1. conversion of gaseous Ta((CH3)3CN)(N(CH3)2)3 and SiH4 into gaseous Ta((CH3)3CNH)(N(CH3)2)3(SiH3) via addition: ωB97X-D3(BJ) first reactant's Hirshfeld charge on tantalum 0.67 e, length of the reacting H–Si bond in the second reactant 1.48 angstrom, second-reactant Mayer bond order for the H–Si bond that undergoes reaction 0.96
2. Ge(100)-2×1 surface saturated with H–Ge–Ge–OH dimers, all oriented the same way within a row, N atom (in C8H24N4Ta; bonded to 2 C and Ta; one of 4 alike) of the adsorbed product of the step O-H* + Ta(NMe2)5 → O-Ta(NMe2)4* + HNMe2, surface coverage 0.78 nm⁻²: HSE06 ΔSCF on r2SCAN+rVV10 geometries (remark: its lab check passed, but had no case like this; the product may have lower forms) N 1s binding energy (referenced to the vacuum level of the adsorbate-free surface, calibrated to one measured line) 402.56 eV
3. beta-gallium oxide, Cl_{O}–Li_{Ga}, charge +1, spin 1, on the Ga site with 4 O at a mean 1.84 Å and the O site with 3 Ga at a mean 1.91 Å, about Cs symmetry, nucleus: O with 1 Li at 1.84 Å and 2 Ga at 1.89 to 1.99 Å, with the most spin, mean of 2 alike: HSE06 hybrid DFT ¹⁷O HFC principal value Aii (lowest in magnitude) 29.1 MHz, intermediate-magnitude principal value of the ¹⁷O hyperfine tensor 30.3 MHz, largest-magnitude principal value of the ¹⁷O hyperfine tensor -152 MHz, core correction A1c to the ¹⁷O Fermi-contact hyperfine coupling 51.6 MHz
4. HfO2 in Pca21, Lu on Hf's site, charge 0, spin 1/2, about C1 symmetry, nucleus: Hf with 7 O at 2.03 to 2.24 Å, 2.24 Å from the atom with the most spin: HSE06 hybrid DFT (remark: a lower, rearranged state exists; the defect's images may have set the spin's place; the electron may be partly the host's own; the isotropic part lacks core polarization) ¹⁷⁷Hf isotropic hyperfine parameter a_iso -7.94 MHz, ¹⁷⁷Hf dipolar HFC A_dip (A∥ = A_iso + 2A_dip) 0.39 MHz
5. single Ag adatom on the adsorbate-free W-terminated WC(0001) face: r2SCAN+rVV10 minimum adatom–W distance in the ground-state adsorption geometry 2.77 angstrom, vertical adatom height in the most favourable adsorption site, referenced to the clean surface's outermost atom 2.17 angstrom, Bader charge in the most favourable adsorption site -0.19 e, abs(μ_spin) on the adatom (Hirshfeld, lowest site) 0.00 μ_B
6. 4H-silicon carbide, Cl_{C}–Ti_{Si}, 4H polytype, charge +1, spin 1, on the quasi-cubic site of C and the quasi-cubic site of Si, about Cs symmetry, nucleus: Si with 4 C at 1.88 to 1.90 Å, 5.68 Å from the atom with the most spin: r2SCAN on HSE06 geometries (remark: the ground state is unsure) Voronoi spin population of the atom 0.021 electrons
7. reaction Ru(C2H5)Cp(CO)2* → Ru(C2H5)Cp(CO)* + CO* on Ru(10-15) precovered with 8.9 NH per nm², surface cell area 1.69 nm²: RPBE//rev-vdW-DF2 TS energy vs. gas-phase reactant 1.60 eV
8. interstitial Ru in amorphous SrTiO3, charge state +1, EF at midgap, averaged over the lowest-energy site of each cell: DD-PBE0 on r2SCAN geometries (remark: not checked against measurements; a learned potential made the glass) dissolution energy with respect to a free Ru atom -3.74 eV